First-principles data

1. alpha-Mg2C3, +1% equibiaxial strain in (001): HSE06 computed direct band gap 3.397 eV, harmonic mean of the directional hole effective masses 1.157 m₀, E_strained − E_unstrained 1.601 meV per atom, direction-averaged in-plane stress σip (positive for tension) 2.104 GPa
2. orthorhombic Fe5PdNi6 in Immm, No. 71: TM electronic density of states near the Fermi level (within about 0.4 eV) 0.697 states/eV per atom, electron spin polarization in an energy window around EF -48.42 %, largest local magnetic moment (spin contribution) 2.825 μ_B
3. Ag2HgSiSTe3 in Cm: HSE06 computed E_gap 1.12 eV
4. tetragonal TaMoN in P4/nmm, No. 129: optB88-vdW (remark: doubtful: it includes the strain energy of another functional's geometry) formation energy -1.04 eV per atom
5. trigonal InGa2Al3N6 in P3m1, No. 156, -0.75% equibiaxial strain in (0001): PBEsol lattice parameter a 3.174 Å, c 15.72 Å, mass per unit volume 5.076 g/cm³, average nearest-neighbor distance 1.920 Å, smallest first-neighbour distance of indium 2.061 Å, longest In bond length in the first coordination shell 2.170 Å
6. monoclinic CuOF in C2/m, No. 12: r²SCAN (remark: doubtful) magnetization M 0.33 μ_B/atom
7. monoclinic Sn6Ge7C3 in Pm, No. 6: r²SCAN mass per unit volume 5.371 g/cm³, average nearest-neighbor distance 2.283 Å, lattice parameter a 7.392 Å, lattice constant b 4.240 Å, c 12.54 Å, β (conventional cell) 98.60 °
8. monoclinic Zn2TlAlCl4 in Cm, No. 8: r²SCAN formation energy -0.97 eV per atom
9. monoclinic SbAlCl6 in C2/m, No. 12, -0.5% equibiaxial strain in (010): GW (G0W0@r2SCAN) computed direct band gap 6.113 eV
10. MnAu3 in I4/mmm: MACE-MPA-0 (machine-learned potential) (remark: not the ground state) volume 17.4 Å3/atom
11. rhombohedral C3H12InN in R3m, No. 160: r2SCAN+D3(BJ) (remark: doubtful: it relaxed to a cell whose proportions differ from the given one's by over 8%) electron band mass 3.18 m₀
12. monoclinic Sr2SnH8 in C2/m, No. 12, -2% equibiaxial strain in (001): DD-r2SCANH computed direct band gap 4.531 eV
13. trigonal Ga5AlN3As3 in P3m1, No. 156: N12-SX computed E_gap 0.00 eV
14. InAlO3 in R3c, -1.5% biaxial strain in the (0001) plane: SCAN+rVV10 harmonic mean of the directional hole effective masses 2.152 m₀, E_strained − E_unstrained 8.186 meV per atom, direction-averaged in-plane stress σip (positive for tension) -8.071 GPa
15. orthorhombic C2Cl4N3P in Cmcm, No. 63: LDA harmonic mean of the directional hole effective masses 1.468 m₀
16. rhombohedral La3Y3Pd8 in R3, No. 146: r²SCAN volume 22.1 Å3/atom